harmonic transition-state theory on rev-vdW-DF2 run on reaction cyclo[CH2CH2CHCHCH]* → CpH* + H* on Al/Cu-terminated θ-CuAl2(101) (remark: this method missed its lab check on barriers) finished: log10 of the forward rate coefficient in s⁻¹ at 200 °C = 6.0, log10 of the forward rate coefficient in s⁻¹ at 300 °C = 7.3, log10 of the forward rate coefficient in s⁻¹ at 400 °C = 8.3, common logarithm of the rate constant of the back reaction in s⁻¹ per site, at 300 °C and unit coverages = 10.0
r2SCAN+rVV10 run on short-circuited capacitor of wurtzite Al0.67Sc0.33N (0001) between a Pt(111) bottom electrode and a W(110) top electrode, 8 cation planes thick, ordered alloy with zigzag chains of the rarer cation, fcc Pt and bcc W strained to fit the film, abrupt single-domain model, polarized toward the top interface, planes counted from the interface that the polarization points away from (remark: not checked against measurements; an electrode reconstructed) finished: electronic density of states D(EF) in cation layer 1 = 0.022 per eV per cation, electronic density of states D(EF) in cation layer 2 = 0.0034 per eV per cation, electronic density of states D(EF) in cation layer 3 = 0.00037 per eV per cation, electronic density of states D(EF) in cation layer 4 = 0.00011 per eV per cation, electronic density of states D(EF) in cation layer 5 = 0.00026 per eV per cation, electronic density of states D(EF) in cation layer 6 = 0.0013 per eV per cation
r2SCAN+rVV10 run on Ru(0001) slab with an ordered (2×2) overlayer of O adatoms in threefold hcp positions (¼ monolayer), Ti atom (bonded to 4 F, and to O of the surface) of intact adsorbed TiF4, 0.99 nm⁻² coverage (remark: a bond of the surface opens) finished: shortest Ti–F bond = 1.75 Å, largest bonded Ti–F distance = 1.98 Å, adsorbate–substrate bond distance d(Ti–O) = 1.87 Å, height above the topmost non-hydrogen atom of the adsorbate-free surface = 1.5 Å
HSE06-D3(BJ)//r2SCAN+rVV10 run on bulk BaF2 crystal in Fm-3m, etch reaction BaF2(s) + 2 C2H6(g) → Ba(C2H5)2(g) + 2 HF(g) (remark: only r2SCAN+rVV10 has a lab check's verdict) finished: total reaction energy per atom removed = 9.69 eV
DFT (r2SCAN) run on Mo replacing W at the (103)[010] STGB in C11b WSi2, substituting for W in the grain-boundary plane, one solute per 1.00 nm² of GB area (remark: not checked against measurements) finished: energy of the segregated solute minus that of the solute on a substitutional site in bulk WSi2 = -0.02 eV
CCSD(T)//ωB97X-D3(BJ) run on the gas-phase dissociation SeMe(NEt2) → Se(NEt2) + CH3 (remark: not checked against measurements) finished: 0 K bond dissociation energy = 2.21 eV
DFT (r2SCAN) run on cuprite (Cu2O), magnesium–magnesium defect pair (Mg_{Cu}–Mg_{Cu}), charge +2, atom: Mg with 4 O at 1.94 to 2.12 Å, part of the defect finished: net Bader charge on Mg in the ground state = 1.68 e
hybrid DFT (HSE06) run on O vacancy with 2 of its neighboring O swapped for 2 N, near the a-ZrO2/a-Al2O3 interface, 0.1 Å from interface 1 on the amorphous Al2O3 side (remark: one site in one model; a metastable level; involves a charge at which two N have bonded as N2 or its anion; a nearby site is lower; a lower state of another sort isn't counted; includes a wider rearrangement of the stack; an unsure charge correction; this method missed its lab check) finished: thermodynamic charge-state transition energy (+6/+5) measured from the valence band top of amorphous ZrO2 = 2.21 eV
r2SCAN on r2SCAN+rVV10 geometries run on bare, unpassivated (-111) surface of the monoclinic polymorph of ZrO2, Cl atom (bonded to Cl, and to Zr of the surface) of intact adsorbed Cl2, 0.75 nm⁻² coverage (remark: at best metastable, as a reacted form is lower) finished: net Bader charge of the chlorine atom in the ground state = -0.04 e
rev-vdW-DF2//r2SCAN+rVV10 run on (110) surface of MgF2, ligand transfer F* + AlCl(CH3)2 → CH3* + AlFCl(CH3), which hands CH3 to a top Mg atom (originally bonded to 5 F; already with 1 CH3 in place of as many F), surface unit cell of 1.58 nm² (remark: not checked against measurements; the ligand ends on another atom) finished: ΔE (separated reactants → separated products) = 1.01 eV
r2SCAN+rVV10 run on amorphous Hf2Si2O5N2, reaction Hf-N + H2 → Hf-H + H-N of one molecule with one Hf-N bond, mean over 3 typical bonds (remark: this method missed its lab check on reaction energies; a learned potential made the glass; the search is unsure in glasses with a metal; at some sites the attacked bond doesn't fully break; the product is barely a minimum; at some sites the search may have missed a lower form; at some sites it includes a lasting rearrangement of the glass) finished: product-state energy with the free molecule plus empty glass as the zero of energy (negative = more stable) = 1.69 eV
hybrid DFT (HSE06) run on zinc-blende ZnSe, lead atom occupying a zinc lattice site (Pb_{Zn}), most stable geometry for each charge state (remark: not checked against measurements) finished: ΔEf (q = +2, EF = E_VBM) at a hydrostatic volume change ΔV/V0 = -1.5% = 146 meV, ΔEf (q = +2, EF = E_VBM) at a hydrostatic volume change ΔV/V0 = +1.5% = -142 meV, formation enthalpy change of the defect in charge state +2 with -2% equibiaxial strain in the (001) plane, Fermi energy at the valence-band edge = 279 meV, formation enthalpy change of the defect in charge state +2 with +2% equibiaxial strain in the (001) plane, Fermi energy at the valence-band edge = 29 meV, formation energy relative to the unstrained crystal at -1% strain under [110] uniaxial stress, charge +2, Fermi energy at the valence band edge = 130 meV, formation energy relative to the unstrained crystal at +1% strain under [110] uniaxial stress, charge +2, Fermi energy at the valence band edge = 10 meV
DFT (r2SCAN) run on IrSi in Pnma, #62, osmium atom occupying an iridium lattice site (Os_{Ir}), chemical-potential range limited by precipitation of the pure elements or by vacancies forming spontaneously, without other compounds as competing phases (remark: not checked against measurements) finished: Os impurity formation energy in the Ir-rich limit, referenced to bulk Os = 0.95 eV, Os impurity formation energy in the Si-rich limit, referenced to bulk Os = -0.51 eV
HISS run on N_O-H complex near the a-HfO2/a-In3GaZn2O8 interface, 6.4 Å from interface 1 on the amorphous In3GaZn2O8 side (remark: one site in one model; the passivant doesn't stay bonded at the defect; includes a wider rearrangement of the stack; its depth differs with its charge; the same calculation in HSE06 missed its lab check) finished: thermodynamic charge-state transition energy (+6/+4) measured from the valence band top of amorphous In3GaZn2O8 = 1.06 eV
LAK on r2SCAN geometries run on amorphous indium-zinc oxide (1:3 In:Zn), O atom (bonded to 1 In and 3 Zn; 3.33 Å from the defect) at an O vacancy with one H 3.5 Å away (charge -1; as H on metal; the missing O was bonded to 1 In and 3 Zn; the metals nearest to the vacant site are Zn at 1.5 Å, Zn at 2.0 Å, Zn at 2.1 Å, In at 2.1 Å and In at 3.5 Å) (remark: such values missed their lab check; a learned potential made the glass; it may ionize in a larger cell; metals trap two of the electrons, and in HSE06 such forms are almost never as stable as charge +1; the sign means little, as η is near 1) finished: nuclear quadrupole coupling constant C_Q of ¹⁷O = 2.71 MHz
r2SCAN+rVV10 run on surface-fluorinated α-Al2O3(0001), 10.2 F nm⁻², reaction Al(dmae)* + F* + Hdmae(g) → Al(dmae)2* + HF(g) (dmae = 2-dimethylaminoethoxide) at a top Al atom (originally bonded to 3 F and 3 O), reconstructed surface, 1.37 nm² cell (remark: not checked against measurements; the surface has many rebuilt forms, and lower ones may exist) finished: energy change on ligand uptake = -0.52 eV
DFT (r2SCAN) run on GaAs in F-43m, #216, ordered alloy with carbon at a site fraction x = 1/8 on the gallium sublattice, F-43m Ga7CAs8 simulation cell, zero net charge (remark: good to about 1 Å³) finished: volume change per C atom relative to the pure host = -18.6 Å3
HSE06-D3(BJ)//r2SCAN+rVV10 run on β-Si3N4(0001) with 6.0 × 10¹⁴ OH/cm² and 6.0 × 10¹⁴ NH/cm², etch step (*N)SiF3 + HF(g) + H2O(g) → *NH + H2O(g) + SiF4(g) (HF breaking the last Si-N back bond, with H2O as the proton's relay; once the site has reacted with 2 HF), 1.50 nm² supercell (remark: one edge is a state of the slab's back; the reference surface relaxed to a lower form; the surface is metastable, as it has a lower form) finished: E_LUMO (slab, before reaction, vs. vacuum) = -2.36 eV
PBEsol on HSE06 geometries run on SiO2 on 4H-SiC(11-20), C vacancy (charge 0; 2.2 Å into the 4H-SiC from the interface; nearest its centre are O at 0.4 Å, Si at 1.9 Å and Si at 1.9 Å) in a stack (remark: atoms' shifts narrowly missed their lab check; one small model of the interface; atoms move off their sites) finished: change in initial-state C 1s binding energy caused by the defect at one atom 3.2 Å from its centre = 0.09 eV
harmonic transition-state theory on RPBE//rev-vdW-DF2 run on dissociation of adsorbed Rh(CH2CHCH2)(CO)2 into adsorbed Rh(CH2CHCH2)(CO) and CO on the Al/Rh-terminated RhAl(110) surface bearing 5.9 CH3 per nm², 1.01 nm² surface supercell (remark: the saddle has no imaginary mode on a rigid slab; may be too fast, as any rise to the separated fragments isn't counted; the reactant is unbound in this method, so this means little) finished: log10 of the forward rate coefficient in s⁻¹ at 200 °C = 9.3, log10 of the forward rate coefficient in s⁻¹ at 300 °C = 9.9, log10 of the forward rate coefficient in s⁻¹ at 400 °C = 10.3
r2SCAN+rVV10 on rev-vdW-DF2 geometries run on unmodified RuO2 (110) surface, ordered monolayer of the phosphonic acid C4H11O3P (R-PO(OH)2 → RPO3H* + H*, R = butyl, H* on a surface anion) (remark: not checked against measurements; r2SCAN+rVV10's magnetism here may be an artefact; a small difference, which magnifies errors; at one density or more, a proton has passed between the heads, so the equation gives their average form; at one density or more, without spin, though the layer may be magnetic) finished: reaction energy per additional molecule as coverage goes from 2.55 to 3.40 nm⁻² (negative if favourable) = -1.8 eV
hybrid DFT (HSE06) run on 4H-SiC in P63mc, #186, phosphorus–magnesium defect pair (P_{C}–Mg_{Si}), most stable geometry for each charge state (remark: not checked against measurements) finished: minimum principal component of the elastic dipole tensor, charge state -1, Fermi level at the valence band maximum (positive for expansion) = 21.9 eV, intermediate principal value of the force dipole tensor (elastic dipole, positive for dilation of the crystal) in the -1 charge state, EF at the valence band top = 28.3 eV, maximum eigenvalue of the elastic dipole tensor Pij for q = -1 and EF = E_VBM (positive = expansive) = 28.3 eV
harmonic transition-state theory on rev-vdW-DF2 run on CO2* → CO* + O* step on Mo3Si(110) with Si termination and 17.0 O per nm² preadsorbed, 1.35 nm² surface supercell (remark: this method missed its lab check on clean surfaces' barriers; the surface itself rearranges; the layer rearranges into a lower form than its reference; an adsorbed state may be short-lived; the layer has a lower arrangement that the search missed; counts from the reactant's rearranged layer; the top may be too high, as its layer is in a higher form than the reactant's; the search may have missed a lower arrangement of the layer; may include a further rebuilding of the surface) finished: log10 of the forward rate coefficient in s⁻¹ at 200 °C = -5.6, log10 of the forward rate coefficient in s⁻¹ at 300 °C = -2.5, log10 of the forward rate coefficient in s⁻¹ at 400 °C = -0.2
DFT (r2SCAN) run on Zn vacancy near the interface of amorphous Al2O3 on ZnO(11-20), 2.3 Å from interface 1 on the ZnO side (remark: one site in one model; a metastable level in HSE06; the same calculation in HSE06 missed its lab check) finished: Et − Ev (+1/0), ZnO = 0.06 eV, Et − Ev (0/-1), ZnO = 0.24 eV
BEEF-vdW on rev-vdW-DF2 geometries run on pristine (0001) facet of Re, ordered monolayer of the phosphonic acid C6H7O3P (R-PO(OH)2 → RPO3H* + ½ H2, R = phenyl), 2-molecule cell, 3.81 molecules/nm² (remark: not checked against measurements) finished: reaction energy per molecule relative to the uncoated surface and gas-phase molecules (negative = favorable) = -2.03 eV, work function Φ of the uncoated substrate = 5.24 eV
transition-state theory on r2SCAN-D4//ωB97M-V run on the gas-phase reaction HfCl3(OiPr) → HfHCl3 + Me2CO (remark: not checked against measurements; the saddle lies below the separated products) finished: common logarithm of the unimolecular rate coefficient in the high-pressure limit (s⁻¹), 400 °C = -1.6
r2SCAN + a Boltzmann size-effect model run on Nb3B4 in Immm, #71, (110) single crystal, transport along [1-10], fully diffuse surface scattering (p = 0) (remark: not checked against measurements; its bulk resistivity comes from a calculation that missed its lab check) finished: thin-film resistivity at 295 K and 5 nm thickness = 16.7 μΩ cm, thin-film resistivity at 295 K and 10 nm thickness = 12.9 μΩ cm, thin-film resistivity at 295 K and 20 nm thickness = 11.0 μΩ cm
rev-vdW-DF2 run on the reaction acac* → CH3C(O)CC(CH3)O* + H* on Co/Si-terminated CoSi2(110), acac: acetylacetonate (remark: this method missed its lab check) finished: energy barrier for the surface reaction from the adsorbed initial state = 0.66 eV
r2SCAN with a full core hole run on amorphous In-Ga oxide (In:Ga = 2:1), O atom (neighbours Ga at 2.08 Å (which has 5 O), In at 2.17 Å (4 O), In at 2.25 Å (5 O), In at 2.32 Å (6 O); 3.05 Å from the defect) at an O vacancy (charge +2; the missing O was bonded to 3 In; nearest metals In at 2.3 Å, In at 2.6 Å, Ga at 2.9 Å, In at 3.3 Å and Ga at 3.4 Å), 1 eV broadening, energy scale calibrated to ZnO's measured peak (remark: such values missed their lab check; a learned potential made the glass) finished: E_onset (O K-edge, σ = 0.25 Mb) = 530.73 eV, O K-edge XAS centroid (528–548 eV) = 538.04 eV, photon energy of the 1st of 3 absorption maxima at the oxygen K edge = 532.3 eV, O K-edge XAS peak position (peak 2 of 3) = 534.3 eV, O K-edge absorption peak energy (3rd of 3 peaks) = 539.5 eV
harmonic transition-state theory on optB88-vdW//rev-vdW-DF2 run on reaction cyclo[CH(Si)CHCHCHCH]* → (Cp)* + Si* on Si/Ti-terminated Ti5Si3(0001) (remark: the same calculation in rev-vdW-DF2 missed its lab check on barriers; the program warned about an electronic state) finished: log10 of the forward rate coefficient in s⁻¹ at 200 °C = 12.6, log10 of the forward rate coefficient in s⁻¹ at 300 °C = 12.7, log10 of the forward rate coefficient in s⁻¹ at 400 °C = 12.8, common logarithm of the rate constant of the back reaction in s⁻¹ per site, at 300 °C and unit coverages = 2.5
DFT (r2SCAN) run on an extra Co atom in amorphous GeO2, charge +1, mean over cells' lowest sites (remark: this method missed its lab check; a learned potential made the glass) finished: distance between Co and the closest atom = 2.03 Å
hybrid DFT (HSE06) run on wurtzite ZnO in P63mc, N on O's site next to interstitial Li, charge +1, spin 1/2, about Cs symmetry, nucleus: O with 4 Zn at 1.93 to 2.00 Å, 3.14 Å from the atom with the most spin finished: ¹⁷O isotropic hyperfine coupling constant = -11.7 MHz, uniaxial hyperfine constant b of the oxygen-17 nucleus (A∥ = a + 2b) = -6.56 MHz, ¹⁷O quadrupole coupling constant = 0.34 MHz, quadrupole asymmetry parameter = 0.81, Voronoi atomic spin population ρ = 0.036 electrons, s-projected spin magnetization within the atom's PAW sphere = 0.002 electrons